Simulation summary

compound & space group & case & theory & remark & surface formation energy [J/m²] \\
\hline
Mg$_4$NiCu$_2$ & R$\bar{3}$m, rhombohedral & (0001) face, film 21.0 angstroms in thickness & DFT-HSE06 & doubtful: it includes the strain energy of another functional's geometry & 0.82 \\
FeCo$_5$Pd$_2$ & P3m1, trigonal & (11$\bar{2}$0) face, film 5.1 angstroms in thickness & DFT-PBEsol & - & 2.32 \\